Simulation summary

When cleavage of adsorbed CH3C(CH3)NCHCHN into adsorbed CH3C(CH2)NCHCHN and H on NiAl(100) is calculated with non-spin-polarized r2SCAN+rVV10//rev-vdW-DF2 (remark: the same calculation in rev-vdW-DF2 missed its lab check; these minima needn't be the lowest), the E_a,fwd (from the adjacent pre-TS minimum) is 0.680 eV and the reverse activation barrier from the local minimum immediately after the transition state is 0.508 eV. When C on O's site next to Ca on Al's site in α-Al2O3 (R-3c) (charge -1, spin 1, about C1 symmetry, nucleus: Ca with 5 O at 2.07 to 2.34 Å and 1 C at 2.34 Å, part of the defect, 2.34 Å from the atom with the most spin) is calculated with PBEsol on HSE06 geometries, the quadrupole coupling constant e²qQ/h of ⁴³Ca is -4.67 MHz and the net spin within the atom's Voronoi cell is 0.063 electrons. We ran r2SCAN+rVV10 on the reaction Sb2(g) → Sb2* (adsorption of a growth species) on InAs(111)B-2×2 free of foreign adsorbates (surface cell area 1.92 nm²) (remark: not checked against measurements; a bond of the slab itself opens) and found that its E_ads (negative for exothermic adsorption) is -1.45 eV. We ran harmonic transition-state theory on RPBE//rev-vdW-DF2 on the splitting of surface-bound N2H4 into 2 surface-bound NH2 fragments on the (111) face of iridium already carrying 2.9 PF3 per square nanometer (1.03 nm² surface supercell) (remark: the barrier may be too low, as DFT didn't follow the whole path; any barrier to entering the layer is left out) and found that its log10 of the reactive sticking probability at 300 °C, assuming no blocking by the layer is -0.9. When a shorted capacitor of polar (Pca21) Hf0.5Zr0.5O2 (001) between N-ended TiN(111) electrodes (8 cation planes thick, ordered alloy, rock-salt TiN strained to fit the film, abrupt single-domain model, polarization counted from cubic fluorite, with 1/2 O removed for each outermost cation at its top interface, polarized away from the top interface) is calculated with LDA on r2SCAN+rVV10 geometries (remark: not checked against measurements; an electrode reconstructed in the reference capacitor; includes any change in the interface's reconstruction), the uncorrected energy cost of removing oxygen from the stoichiometric interface, with O2 at 0 K as reference is 1.45 eV per O removed. When the reaction H(surface) + HCl(g) → Cl(surface) + H2(g) on Ge(110), with one H on each top Ge atom, after replacing 4.4 H per nm² by Cl (1.36 nm² cell) is calculated with rev-vdW-DF2//r2SCAN+rVV10 (remark: r2SCAN+rVV10 missed its lab check on metals), the cumulative average reaction energy up to this coverage, starting from zero is -0.71 eV and the average reaction energy from 2.2 per nm² to this coverage is -0.67 eV. We ran binary-encounter-Bethe (BEB) theory on G0W0 levels//ωB97X-D3(BJ) on gaseous TiCp(OMe) (name: (cyclopentadienyl)(methoxo)titanium) (remark: not checked against measurements) and found that its electron-impact total ionization cross section (TICS) at 50 eV is 20.5 Å², its electron-impact total ionization cross section (TICS) at 70 eV is 21.6 Å², its electron-impact total ionization cross section (TICS) at 100 eV is 21.1 Å², its electron-impact total ionization cross section (TICS) at 200 eV is 16.9 Å², its electron-impact total ionization cross section (TICS) at 500 eV is 9.99 Å² and its electron-impact total ionization cross section (TICS) at 1000 eV is 6.08 Å². When Bi diffusion via vacancies in VN (vanadium nitride) (#187) (substitutional on the V site, paired with a V vacancy, chemical potentials limited by the elemental phases or spontaneous vacancy formation, competing compounds neglected) is calculated with RPBE on r2SCAN geometries (remark: the same calculation in r2SCAN missed its lab check; a structure wasn't relaxed in its final electronic state; diffusion in real samples may be far faster), the activation energy of diffusion with equilibrium vacancies, V-rich is 5.84 eV and the activation energy of diffusion with equilibrium vacancies, N-rich is 3.90 eV. When the reaction N-H* + SiBr4 → N-SiBr3* + HBr (first ligand exchange) on (0001) surface of β-Si3N4 covered with NH2 (6.0 nm⁻²) and NH (6.0 nm⁻²) (1.50 nm² surface cell) is calculated with RPBE//r2SCAN+rVV10 (remark: r2SCAN+rVV10 missed its lab check on barriers; includes a rearrangement after desorption), the overall kinetic barrier (largest E_later − E_earlier over all pairs of states, counting desorption) is 1.29 eV. We ran PBEsol on ZnSe (zinc selenide) (#216) (under [110] uniaxial tensile stress) (remark: not checked against measurements) and found that its engineering strain corresponding to the ideal tensile strength is 25 %. We ran harmonic transition-state theory on optB88-vdW//rev-vdW-DF2 on the reaction Co(CH2CHCH2)(CO)3* → Co(CH2CHCH2)(CO)2* + CO* on Si-terminated CoSi2(111) precovered with 8.1 H per nm² (1.49 nm² cell) (remark: the same calculation in rev-vdW-DF2 missed its lab check on clean surfaces' barriers; the layer has a lower arrangement that the search missed; may be too fast, as any rise to the separated fragments isn't counted) and found that its log10 of the forward rate constant in s⁻¹ at 200 °C is 10.7, its log10 of the forward rate constant in s⁻¹ at 300 °C is 11.1 and its log10 of the forward rate constant in s⁻¹ at 400 °C is 11.4. When the reaction WOCl4* → WCl4* + O* on Si-terminated tetragonal WSi2(112) precovered with 18.5 W per nm² (1.24 nm² cell) is calculated with harmonic transition-state theory on rev-vdW-DF2 (remark: this method missed its lab check on clean surfaces' barriers; the barrier may be far too high, as the path may not begin at the reactant's lowest pose; the saddle has no imaginary mode on a rigid slab; the layer is metastable; may be too fast, as any rise to the separated fragments isn't counted; further bonds break past the saddle), the log₁₀ of the surface reaction probability per collision from the gas phase at 300 °C is 0.0. We ran RPBE//r2SCAN+rVV10 on the ligand transfer F* + B(CH3)3 → CH3* + BF(CH3)2, which hands CH3 to a top Al atom (originally bonded to 6 F) on (01-12) surface of α-AlF3 at its hexacoordinate site (surface unit cell of 1.92 nm²) (remark: r2SCAN+rVV10 missed its lab check on barriers; a higher saddle may lie on the way; the saddle may be that of another motion) and found that its forward activation barrier starting from the adsorbed reactant is 1.06 eV, its transition-state energy relative to the separated reactants is 1.32 eV and its reverse barrier height referenced to the adsorbed products is 1.08 eV. When a V atom (in ClOV; bonded to O and Cl, and to 2 O of the surface) of the adsorbed product of the step O-H* + O-VOCl2* → (O)2VOCl* + HCl (earlier: VOCl3 binds at O-H and loses Cl as HCl) on amorphous SiO2 with 4.1 OH per nm² (coverage 0.69 per nm²) is calculated with r2SCAN ΔSCF on r2SCAN+rVV10 geometries (remark: its lab check passed, but had no case like this; one small patch, and a learned potential made the glass; the surface is metastable, as it has a lower form; its calibration, in a metal, may not carry over; the product may have lower forms; less sure, as electrons probably drifted into a level that the hole pulls down; less sure for a transition metal in a compound), the V 2p3/2 BE (vs. E_vac of the adsorbate-free surface, one-point calibration to experiment) is 523.94 eV. We ran r2SCAN+rVV10 on the Fe adatom on single-layer 1T-SnS2 and found that its minimum adatom–S distance in the ground-state adsorption geometry is 2.21 Å, its height h at the preferred adsorption site, above the top atom of the clean surface is 0.26 Å, its Bader charge in the most favourable adsorption site is 0.67 e and its magnitude of the adatom's Hirshfeld magnetic moment (spin only) at the lowest-energy site is 2.25 Bohr magnetons. We ran r2SCAN on an extra Ir atom in amorphous Ta2O5 (charge +1, Fermi level at mid-gap, mean over cells' lowest sites) (remark: not checked against measurements; a learned potential made the glass) and found that its E_sol vs. bulk Ir is 2.32 eV and its dissolution energy with respect to a free Ir atom is -4.78 eV. We ran r2SCAN on vanadium incorporated on the Si sublattice in TiSi (titanium monosilicide) (#62) (chemical-potential range limited by precipitation of the pure elements or by vacancies forming spontaneously, without other compounds as competing phases) (remark: not checked against measurements) and found that its defect formation energy of dissolved V, Ti-rich chemical potentials, bulk V reference is 0.94 eV and its defect formation energy of dissolved V, Si-rich chemical potentials, bulk V reference is 2.55 eV. When the N_O defect near the interface of SiO2 with the polar faces of Al0.25Ga0.75N (N-face (000-1) Al0.25Ga0.75N/a-SiO2 interface 2, site 5.5 Å into the SiO2, bonded to 2 Si) is calculated with HSE06 (remark: one site in one model; not converged with the cell's size; an unsure charge correction; this method missed its lab check), the ε(+3/+2) − E_VBM, Al0.25Ga0.75N is 0.33 eV, the thermodynamic transition level (+3/+2), energy below the conduction band edge of Al0.25Ga0.75N is 3.39 eV, the (+3/+2) charge transition level above the a-SiO2 VBM is 1.16 eV and the (+3/+2) charge transition level below the CBM of amorphous SiO2 is 6.31 eV. When scission of surface-bound CH2CN into surface-bound CH2 and CN on the Hf/N termination of HfN(100) is calculated with RPBE//rev-vdW-DF2 (remark: not checked against measurements), the reaction energy with each species adsorbed separately is 0.73 eV. We ran r2SCAN+rVV10 on the reaction Si-H* + Zr(MeCp)2Me(OMe) → Si-Zr(MeCp)2(OMe)* + CH4 (ligand exchange on a hydrogen-ended surface) on H-saturated Si(100)-2×1 (two H per dimer, one on each Si) (1.18 nm² surface cell) and found that its length of the new zirconium–silicon bond in the reaction product is 2.99 Å. We ran r2SCAN+rVV10//rev-vdW-DF2 on Mo(PF3)6(ads) on Si-terminated t-MoSi2(112) (Mo precoverage = 19.4 nm⁻²) (1.65 nm² surface supercell) (remark: the same calculation in rev-vdW-DF2 missed its lab check on clean surfaces) and found that its chemisorption or physisorption energy (negative if bound) is -1.20 eV. We ran r2SCAN on an In atom (neighbours O at 2.01, 2.10, 2.15, 2.22 and 2.51 Å; nearest metal In at 3.15 Å; 2.44 Å from the defect) at an O vacancy (charge +2; the missing O was bonded to 3 In; nearest metals In at 2.1 Å, In at 2.2 Å, In at 2.4 Å, In at 2.8 Å and In at 3.3 Å) in amorphous In2O3 (remark: not checked against measurements; a learned potential made the glass; without the cell's charged background, about 0.2 eV higher per unit of positive charge; with the core hole its sign may differ) and found that its initial-state contribution to the In 1s binding energy shift from the average over In atoms in the defect-free film is 0.66 eV and its In 1s BE shift (initial state only, same atom, defective minus pristine) is 0.69 eV. We ran LAK on r2SCAN geometries on an O atom (bonded to 2 In and 1 Ga; 3.30 Å from the defect) at an O vacancy (charge +2; the missing O was bonded to 1 In and 2 Ga; nearest metals Ga at 1.8 Å, In at 1.9 Å, Ga at 2.9 Å, Ga at 3.2 Å and In at 3.7 Å) in amorphous In-Ga oxide (In:Ga = 1:1) (remark: such values missed their lab check; a learned potential made the glass) and found that its ¹⁷O C_Q is 5.38 MHz. When an O atom (bonded to 2 In and 2 Ga; to 1 In and 2 Ga without the defect; 3.20 Å from the defect) at interstitial H (charge +1; as a hydroxyl; nearest metals Zn at 2.4 Å, In at 2.7 Å, In at 2.8 Å, Zn at 2.9 Å and Ga at 3.2 Å) in amorphous In-Ga-Zn-O (In:Ga:Zn = 1:4:1) is calculated with r2SCAN (remark: not checked against measurements; a learned potential made the glass; without the cell's charged background, about 0.2 eV higher per unit of positive charge; with the core hole its sign may differ), the initial-state contribution to the O 1s binding energy shift from the average over O atoms in the defect-free film is 0.17 eV and the O 1s BE shift (initial state only, same atom, defective minus pristine) is 0.27 eV. We ran r2SCAN+rVV10 on zinc-blende AlN co-doped with 2.08% Ti on the cation sublattice and 2.08% C on the anion sublattice (zero stress, one Al47TiCN47 special quasirandom structure (SQS)) and found that its effective coordination number of Al is 4.0, its average bond length of Al is 1.893 Å, its effective coordination number of Ti is 4.0, its average bond length of Ti is 1.935 Å, its effective coordination number of N is 4.0 and its average bond length of N is 1.893 Å. When the reaction AsH3(g) + Cl* → AsH2* + HCl(g) (exchange with a surface group; the molecule's H atom bonds to the surface group's Cl atom, and the rest of the molecule stays on the surface) at a surface In atom on otherwise clean InP(111)A with the 2×2 reconstruction (H bonded to a neighbouring P, A = 1.80 nm² per cell) is calculated with ωB97M-V//r2SCAN+rVV10 (remark: not checked against measurements), the reactant adsorption energy (negative if bound) is -0.57 eV, the energy of the separated products relative to the separated reactants is 0.99 eV, the reaction energy excluding product desorption (separated reactants to adsorbed products) is 0.51 eV and the desorption energy of the gaseous product is 0.48 eV. When interstitial O near the a-La2O3/a-SiO2 interface (depth 4.8 Å in amorphous SiO2 measured from interface 2, bonds to 1 O and 1 Si in the 0 charge state and to 2 Si in the -2 state) is calculated with TASK (remark: one site in one model; shallow levels aren't counted; includes a wider rearrangement of the stack; the defect moves or rebonds away from this site; its depth differs with its charge), the stable charge q between the valence and conduction band edges of a-La2O3 is -2 e. When the Mo_Ti defect in rutile titanium dioxide (charge +1, spin 1/2, about Cs symmetry, nucleus: Ti with 6 O at 1.94 to 2.01 Å, 3.6 Å from the atom with the most spin, mean of 2 alike) is calculated with r2SCAN on HSE06 geometries (remark: not checked against measurements; its structure isn't quite that of the measured centre), the ⁴⁷Ti QCC is -17.8 MHz. We ran PBEsol on r2SCAN geometries on Mg on Nb's site in Nb2N (P-31m) (remark: not checked against measurements) and found that its solution energy of Mg relative to bulk Mg and bulk Nb is 1.28 eV. When an extra Ti atom in amorphous Si3N4 (charge 0, mean over cells' lowest sites) is calculated with r2SCAN (remark: not checked against measurements; a learned potential made the glass; the guest binds to a flaw of the glass in some cells; the glass settled further in some cells), the E_sol vs. bulk Ti is -0.20 eV and the dissolution energy with respect to a free Ti atom is -4.85 eV. When substitutional Zn at a site 2.2 Å below the Ti(0001) surface is calculated with BEEF-vdW on rescaled rev-vdW-DF2 geometries (remark: the same calculation in rev-vdW-DF2 missed its lab check on pure metals; magnetic, but relaxed without spin), the substitutional formation energy E_form (Zn supplied by solid zinc, Ti removed to solid titanium) is -0.16 eV and the segregation energy relative to the equivalent site 4.5 Å below the surface (negative if this site is favored) is 0.18 eV. When an In atom (neighbours O at 2.13, 2.15, 2.16 and 2.17 Å; H at 1.86 Å; nearest metal In at 3.30 Å; 1.86 Å from the defect) at an O vacancy holding one H (charge -1; as H on metal; the missing O was bonded to 4 In; nearest metals In at 2.0 Å, In at 2.4 Å, Zn at 2.6 Å, In at 2.8 Å and In at 2.8 Å) in amorphous In-Ga-Zn-O (In:Ga:Zn = 10:1:1) is calculated with r2SCAN (remark: such values missed their lab check, which had only other elements; a learned potential made the glass; it may ionize in a larger cell; metals trap two of the electrons, and in HSE06 such forms are almost never as stable as charge +1; includes a lasting rearrangement of the glass), the ¹¹⁵In nuclear quadrupole coupling constant (C_Q) is 269 MHz and the asymmetry parameter of the nuclear quadrupole interaction is 0.34.